Calculations on Cu3 Ni1 [Pmmm] (-3.6% equibiaxial strain in (001), other strain components zero) with MEAM (force field) yield an energy relative to the unstrained cell of 37.77 meV/atom and a mean in-plane stress, positive in tension of -15.97 GPa.
Calculations on Mg1 N2 Si1 [P-6m2] with PBE+D3(BJ) yield a formation energy of 0.42 eV per atom.